Computed values

According to r²SCAN, the zirconium manganese nitride Zr₃MnN (space group Cmcm) has a number of 4d electrons per zirconium atom in filled states of 2.9, an occupied Zr 4d band center relative to the Fermi level of -1.97 eV, a number of 3d electrons per manganese atom in filled states of 5.5, an occupied Mn 3d band center relative to the Fermi level of -2.85 eV, a number of 2p electrons per nitrogen atom in filled states of 4.1 and an occupied N 2p band center relative to the Fermi level of -4.82 eV. At the r²SCAN level, NbFeRhZn intermetallic (space group F-43m) shows a number of 4d electrons per niobium atom in filled states of 4.4, an occupied Nb 4d band center relative to the Fermi level of -2.72 eV, a number of 3d electrons per iron atom in filled states of 6.9, an occupied Fe 3d band center relative to the Fermi level of -1.99 eV, a number of 4d electrons per rhodium atom in filled states of 8.4 and an occupied Rh 4d band center relative to the Fermi level of -3.14 eV. At the r²SCAN level, Sm2CdGe2 (space group P4/mbm) shows a number of 5d electrons per samarium atom in filled states of 2.3, an occupied Sm 5d band center relative to the Fermi level of -2.16 eV, a number of 4d electrons per cadmium atom in filled states of 9.9, an occupied Cd 4d band center relative to the Fermi level of -9.08 eV, a number of 4s electrons per germanium atom in filled states of 1.4 and an occupied Ge 4s band center relative to the Fermi level of -8.70 eV. At the r²SCAN level, InGa₄Bi intermetallic (space group F-43m) shows a number of 5s electrons per indium atom in filled states of 1.4, an occupied In 5s band center relative to the Fermi level of -4.06 eV, a number of 5p electrons per indium atom in filled states of 1.5, a number of 4s electrons per gallium atom in filled states of 1.3, an occupied Ga 4s band center relative to the Fermi level of -5.20 eV and a number of 4p electrons per gallium atom in filled states of 1.8. According to r²SCAN, the lead magnesium tantalum oxide Pb₃MgTa₂O₉ (space group P-3m1) has a number of 6s electrons per lead atom in filled states of 1.9, a band center ε_6s − E_VBM of occupied Pb states of -5.75 eV, a number of 6p electrons per lead atom in filled states of 0.8, a band center ε_6p − E_VBM of occupied Pb states of -3.18 eV, a number of 5d electrons per tantalum atom in filled states of 2.4 and a band center ε_5d − E_VBM of occupied Ta states of -3.84 eV. According to r²SCAN, DyMgAg intermetallic (space group P-62m) has a number of 5d electrons per dysprosium atom in filled states of 2.3, an occupied Dy 5d band center relative to the Fermi level of -1.62 eV, a number of 4d electrons per silver atom in filled states of 9.8 and an occupied Ag 4d band center relative to the Fermi level of -5.41 eV. According to r²SCAN, V₂CrMn intermetallic (space group F-43m) has a number of 3d electrons per vanadium atom in filled states of 4.0, an occupied V 3d band center relative to the Fermi level of -1.26 eV, a number of 3d electrons per chromium atom in filled states of 5.1, an occupied Cr 3d band center relative to the Fermi level of -1.89 eV, a number of 3d electrons per manganese atom in filled states of 5.7 and an occupied Mn 3d band center relative to the Fermi level of -2.36 eV. According to r2SCAN+rVV10, AsSe₂ (space group P2₁) has a number of 4s electrons per arsenic atom in filled states of 1.8, a band center ε_4s − E_VBM of occupied As states of -10.24 eV, a number of 4p electrons per arsenic atom in filled states of 2.8, a number of 4p electrons per selenium atom in filled states of 4.2 and a band center ε_4p − E_VBM of occupied Se states of -2.60 eV. At the r²SCAN level, the lanthanum aluminum germanide La₂AlGe (space group Amm2) shows a number of 4s electrons per germanium atom in filled states of 1.3, an occupied Ge 4s band center relative to the Fermi level of -8.38 eV, a number of 4p electrons per germanium atom in filled states of 3.0 and an occupied Ge 4p band center relative to the Fermi level of -2.15 eV. At the r2SCAN+rVV10 level, ordered Hg₀.₅Cd₀.₅Cl₂ (space group C2/m) shows a number of 5d electrons per mercury atom in filled states of 10, a band center ε_5d − E_VBM of occupied Hg states of -5.09 eV, a number of 4d electrons per cadmium atom in filled states of 10, a band center ε_4d − E_VBM of occupied Cd states of -6.72 eV, a number of 3p electrons per chlorine atom in filled states of 5.6 and a band center ε_3p − E_VBM of occupied Cl states of -1.70 eV. At the r²SCAN level, Hf₃Cu₂Ga₄ intermetallic (space group C2/m) shows a number of 4p electrons per gallium atom in filled states of 2.5 and an occupied Ga 4p band center relative to the Fermi level of -3.33 eV. At the r²SCAN level, Zr₁₂ZnIn₃ intermetallic (space group P4/mmm) shows a number of 5p electrons per indium atom in filled states of 2.5 and an occupied In 5p band center relative to the Fermi level of -2.31 eV. At the r2SCAN+rVV10 level, NH4SCN (space group P21/c) shows a number of 3p electrons per sulfur atom in filled states of 4.4 and a band center ε_3p − E_VBM of occupied S states of -1.83 eV. According to r2SCAN+U+rVV10, the thallium manganese bromide Tl₂Mn₂Br₇ (space group P-1) has a number of 6s electrons per thallium atom in filled states of 1.8, a band center ε_6s − E_VBM of occupied Tl states of -4.17 eV, a number of 6p electrons per thallium atom in filled states of 0.9, a number of 3d electrons per manganese atom in filled states of 5.2, a band center ε_3d − E_VBM of occupied Mn states of -3.73 eV and a number of 4p electrons per bromine atom in filled states of 5.5. According to r2SCAN+U, the potassium vanadium molybdenum fluoride KVMoF₆ (space group P312) has a number of 2p electrons per fluorine atom in filled states of 5.6 and a band center ε_2p − E_VBM of occupied F states of -6.16 eV. According to r²SCAN, the yttrium iron antimonide YFe₄Sb₂ (space group P4₂/mnm) has a number of 4d electrons per yttrium atom in filled states of 2.4, an occupied Y 4d band center relative to the Fermi level of -2.57 eV, a number of 3d electrons per iron atom in filled states of 6.8, an occupied Fe 3d band center relative to the Fermi level of -2.74 eV, a number of 5s electrons per antimony atom in filled states of 1.5 and an occupied Sb 5s band center relative to the Fermi level of -10.60 eV.